According to DFT-HSE06, Cs2SrSn2Se4 in C2/m has an electron effective mass of 0.35 electron masses. At the HLE17 level, the (10-11) surface of HfCu2 in P6/mmm (6.7 Å film) shows a density of states within about 0.2 eV of the Fermi level of 0.756 states/eV per atom. According to HSE06+D3, a sheet of Pd3V2S8 in P-3m1 (1 layer) has a calculated band gap of 2.78 eV. According to HSEsol, D019 Fe$_{3}$Ga has a calculated band gap of 0.00 eV. At the BLYP level, a (100)-cut slab of MgYAl$_{4}$ intermetallic (thickness ≈ 9 Å, indexed as {11-20} in the underlying hexagonal cell) shows a density of states within about 0.2 eV of the Fermi level of 0.502 states/eV per atom. At the DFT-PBEsol level, a neutral vacant Li site (VLi) in orthorhombic ordered Rb$_{0.5}$Li$_{0.5}$Br in No. 71 (40-atom cell, chemical potentials of the pure elements) shows a formation energy of 4.07 eV. According to DFT-r2SCAN, a (010) slab of monoclinic copper nickel tin antimonide (CuNi$_{3}$Sn$_{2}$Sb) in No. 8 (film thickness 9.9 Å) has a work function of 4.63 eV. According to DFT-PBEsol, sodium lithium zinc selenide (NaLiZnSe2) in #12 has an electron effective mass of 0.18 electron masses. At the DFT-r2SCAN level, Pu4As3P in Pm-3m shows a magnetic moment of 2.50 μB per atom. At the HISS level, the (110) surface of V5MoMn4 in P4/mmm (8.1 Å film) shows a density of states within about 0.2 eV of the Fermi level of 0.432 states/eV per atom. According to DFT-HSE06, a neutral Se self-interstitial ($\mathrm{Se_{i}}$) in rhombohedral Cd$_{5}$Zn$_{2}$S$_{6}$Se in No. 160 (42-atom host supercell) has a largest shift of a host atom of 1.965 Å. According to DFT (LDA), cubic PtPd$_{6}$Cu intermetallic in No. 225 has a density of states within about 0.4 eV of the Fermi level of 1.390 states/eV per atom. According to DFT-HSE06, a (11$\bar{2}$0) slab of rhombohedral scandium vanadium oxide (ScVO$_{3}$) in No. 148 (film thickness 10.3 Å) has an electron affinity of 3.21 eV. At the DFT-r2SCAN level, a (110) slab of tetragonal ordered Mg$_{0.5}$Zn$_{0.5}$Sc in No. 99 (film thickness 6.6 Å) shows a surface energy of 1.11 J/m². At the PET-OMat-S (machine-learned potential) level, Se on the Te site (SeTe) (site 3 of 7) in orthorhombic cadmium mercury zinc telluride (CdHg$_{4}$Zn$_{2}$Te$_{7}$) in No. 44 (1 of 14 replaced) shows a substitution energy of -0.19 eV. According to MS0, a (110) slab of cubic MgScPtAu intermetallic in No. 216 (film thickness 4.6 Å) has a calculated band gap of 0.00 eV. According to DFT-PBEsol, Li on the Au site (LiAu) in tetragonal Au$_{2}$AgIn$_{2}$Sn intermetallic in No. 115 (1 of 8 replaced) has a substitution energy of 0.32 eV. According to DFT (LDA), triclinic Y$_{4}$SeS$_{4}$ in No. 2 has a density of states within about 0.4 eV of the Fermi level of 0.361 states/eV per atom. At the DFT-HSE06 level, a (11$\bar{2}$0) slab of rhombohedral silver copper fluoride (AgCuF$_{6}$) in No. 148 (film thickness 10.5 Å) shows a magnetic moment of 0.00 μB per atom. At the DFT-HSE06 level, Al2Si2O7 in P21/c shows a lattice constant a of 4.740 Å, a lattice constant b of 9.298 Å, a lattice constant c of 5.361 Å, a density of 3.216 g/cm³, a mean distance to the nearest neighbour of 1.640 Å and a β of the conventional cell of 103.8 °. As measured, Al2Si2O7 (metakaolinite) has a density of 2.6 g/cm³ (298 K). According to DFT-r2SCAN, orthorhombic Ni$_{2}$AsPO$_{8}$ in No. 44 has a formation energy of -1.39 eV per atom. According to DFT-HSE06, a (010) slab of monoclinic strontium scandium silver telluride (SrScAgTe$_{3}$) in No. 11 (film thickness 8.5 Å) has a surface energy of 0.47 J/m². At the MACE-MPA-0 (machine-learned potential) level, a neutral Ga-on-La antisite (GaLa) in tetragonal La$_{2}$Pt$_{3}$InGa$_{4}$ intermetallic in No. 115 (30-atom cell, chemical potentials of the pure elements) shows a formation energy of 3.46 eV. According to optB88-vdW, Sb on the Te site (SbTe) in orthorhombic ordered WSe$_{1.5}$Te$_{0.5}$ in No. 25 (1 of 4 replaced) (remark: doubtful: it includes the strain energy of another functional's geometry) has a substitution energy of 1.21 eV. According to DFT-r2SCAN, orthorhombic BaAg$_{2}$InSn intermetallic in No. 44 has a calculated band gap of 0.00 eV. At the DFT-PBEsol level, a neutral vacant Rh site (VRh) (site 3 of 3) in orthorhombic W$_{3}$Rh$_{5}$ intermetallic in No. 38 (tungsten-rich, 32 atoms/cell) shows a formation energy of 3.05 eV. According to DFT-r2SCAN, N substituting for C in Ti3PtC2 in P63/mmc (1 in 16) has a lattice constant a of 3.037 Å, a lattice constant c of 18.17 Å, a mean distance from the doped site to its 6 nearest neighbours of 2.126 Å and a change in volume per atom of -0.292 %. According to mBEEF, ZrPtSi in P63mc has a density of states within about 0.4 eV of the Fermi level of 0.247 states/eV per atom. According to BEEF-vdW, Ru2Cl5I in Amm2 has a density of states within about 0.4 eV of the Fermi level of 0.739 states/eV per atom. At the DFT-PBEsol level, a neutral As-on-C antisite (next to 6 Nb) in ZrNbCAs in P-3m1 (32-atom cell, from the pure elements) shows a formation energy of 1.79 eV. At the HSE12s level, F on the O site (FO) in hexagonal La$_{4}$MnOS$_{6}$ in No. 186 (1 of 4 replaced) (remark: not the ground state; doubtful: the cell isn't fully relaxed) shows a calculated widest gap near the Fermi level of 3.155 eV, a calculated gap between filled and empty levels of 0.000 eV, a net spin moment of the cell of 19 μB and a largest spin moment on one atom of 4.600 μB. At the r2SCAN+D3(BJ) level, Cl on the S site ($\mathrm{Cl_{S}}$) (next to 2 Ta and 1 V) in orthorhombic tantalum molybdenum vanadium sulfide (Ta$_{2}$MoVS$_{8}$) in No. 25 (with 6.25% chlorine) shows a density of states within about 0.4 eV of the Fermi level of 0.298 states/eV per atom, a spin polarisation near the Fermi level of -14.76 %, a net spin moment of the cell of 2.91 μB and a largest spin moment on one atom of 1.287 μB.